LDA+U gives ZnInGaSnN4 (space group Pm) an energy of mixing from ZnGa2SnN4 and ZnIn2SnN4 in the Pmm2 structure of 5.649 meV/atom.